DFT results

glassy InGaZnO<sub>4</sub>, In atom (bonded to 5 O; 3.91 Å from the defect) at interstitial H (charge -1; as H on metal; nearest metals Zn at 1.6 Å, In at 2.0 Å, Zn at 2.5 Å, Zn at 2.5 Å and Ga at 3.0 Å) by LAK on r²SCAN geometries (remark: such values missed their lab check, which had only other elements; a learned potential made the glass; usually not the lowest form at this charge) → nuclear quadrupole interaction constant C_Q(¹¹⁵In) 235 MHz
glassy In<sub>2</sub>O<sub>3</sub>, In atom (bonded to 4 O at 2.02 to 2.15 Å), non-defective cell, melt-quench realization 2 by r²SCAN with semicore states (remark: such values missed their lab check, which had only other elements; a learned potential made the glass) → nuclear quadrupole interaction constant C_Q(¹¹⁵In) 194 MHz
amorphous indium gallium zinc oxide with an atomic ratio of In:Ga:Zn = 2:1:2, In atom (bonded to 6 O; to 5 O without the defect; 2.81 Å from the defect) at interstitial H (charge -1; as a hydroxyl; nearest metals Zn at 2.5 Å, In at 2.6 Å, Ga at 2.6 Å, Zn at 2.6 Å and Zn at 2.7 Å) by HSE06 on r²SCAN geometries (remark: such values missed their lab check, which had only other elements; a learned potential made the glass; it may ionize in a larger cell; metals trap two of the electrons, and in HSE06 such forms are almost never as stable as charge +1) → nuclear quadrupole interaction constant C_Q(¹¹⁵In) 195 MHz
amorphous indium gallium zinc oxide with an atomic ratio of In:Ga:Zn = 3:1:1, In atom (bonded to 5 O; to 6 O without the defect; 3.55 Å from the defect) at an O vacancy holding two H (charge +2; as one H on metal and a hydroxyl; the missing O was bonded to 1 In and 3 Zn; nearest metals In at 2.0 Å, Zn at 2.1 Å, Zn at 2.3 Å, Zn at 2.8 Å and Zn at 3.1 Å) by DFT (r2SCAN) (remark: such values missed their lab check, which had only other elements; a learned potential made the glass) → nuclear quadrupole interaction constant C_Q(¹¹⁵In) 262 MHz, electric field gradient asymmetry parameter 0.47
amorphous indium-gallium oxide (3:1 In:Ga), In atom (neighbours O at 2.06, 2.11, 2.16, 2.25 and 2.32 Å; H at 1.89 Å; nearest metal In at 3.26 Å; 1.89 Å from the defect) at interstitial H (charge -1; as H on metal; nearest metals In at 1.9 Å, In at 2.0 Å, Ga at 3.0 Å, In at 3.1 Å and In at 3.4 Å) by HSE06 on r²SCAN geometries (remark: such values missed their lab check, which had only other elements; a learned potential made the glass; usually not the lowest form at this charge; includes a lasting rearrangement of the glass) → nuclear quadrupole interaction constant C_Q(¹¹⁵In) 200 MHz, electric field gradient asymmetry parameter 0.47
amorphous indium gallium zinc oxide with an atomic ratio of In:Ga:Zn = 4:2:3, In atom (bonded to 5 O at 2.08 to 2.25 Å), non-defective cell, melt-quench realization 5 by DFT (r2SCAN) (remark: such values missed their lab check, which had only other elements; a learned potential made the glass) → nuclear quadrupole interaction constant C_Q(¹¹⁵In) 333 MHz, electric field gradient asymmetry parameter 0.35
amorphous indium gallium zinc oxide with an atomic ratio of In:Ga:Zn = 1:1:2, In atom (bonded to 6 O; 3.74 Å from the defect) at an O vacancy holding two H (charge 0; as two H on metals; the missing O was bonded to 1 In, 1 Ga and 2 Zn; nearest metals In at 1.9 Å, Zn at 2.4 Å, Zn at 2.4 Å, Ga at 2.7 Å and Zn at 3.4 Å) by HSE06 on r²SCAN geometries (remark: such values missed their lab check, which had only other elements; a learned potential made the glass; includes a lasting rearrangement of the glass) → nuclear quadrupole interaction constant C_Q(¹¹⁵In) 213 MHz
amorphous indium gallium zinc oxide with an atomic ratio of In:Ga:Zn = 4:1:1, In atom (bonded to 5 O; 1.79 Å from the defect) at an O vacancy holding one H (charge -1; as H on metal; the missing O was bonded to 2 In and 1 Ga; nearest metals In at 1.7 Å, In at 1.8 Å, In at 2.1 Å, In at 3.0 Å and In at 3.6 Å) by HSE06 on r²SCAN geometries (remark: such values missed their lab check, which had only other elements; a learned potential made the glass; it may ionize in a larger cell; metals trap two of the electrons, and in HSE06 such forms are almost never as stable as charge +1) → nuclear quadrupole interaction constant C_Q(¹¹⁵In) 129 MHz
amorphous indium gallium zinc oxide with an atomic ratio of In:Ga:Zn = 10:1:1, In atom (bonded to 4 O; 3.83 Å from the defect) at interstitial H (charge +1; as a hydroxyl; nearest metals Zn at 2.2 Å, In at 2.6 Å, In at 2.7 Å, In at 2.8 Å and In at 2.9 Å) by LAK on r²SCAN geometries (remark: such values missed their lab check, which had only other elements; a learned potential made the glass) → nuclear quadrupole interaction constant C_Q(¹¹⁵In) -141 MHz
amorphous indium gallium zinc oxide with an atomic ratio of In:Ga:Zn = 3:2:1, In atom (bonded to 6 O; 2.06 Å from the defect) at an O vacancy (charge +2; the missing O was bonded to 3 In and 1 Ga; nearest metals In at 2.1 Å, In at 2.5 Å, In at 2.5 Å, Ga at 2.8 Å and Ga at 3.7 Å) by HSE06 on r²SCAN geometries (remark: such values missed their lab check, which had only other elements; a learned potential made the glass) → nuclear quadrupole interaction constant C_Q(¹¹⁵In) -251 MHz
amorphous indium gallium zinc oxide with an atomic ratio of In:Ga:Zn = 3:1:2, In atom (bonded to 5 O; 3.98 Å from the defect) at an O vacancy (charge +2; the missing O was bonded to 2 In and 1 Zn; nearest metals Zn at 2.0 Å, In at 2.3 Å, In at 2.6 Å, Ga at 3.2 Å and Zn at 3.3 Å) by DFT (r2SCAN) (remark: such values missed their lab check, which had only other elements; a learned potential made the glass) → nuclear quadrupole interaction constant C_Q(¹¹⁵In) 176 MHz, electric field gradient asymmetry parameter 0.12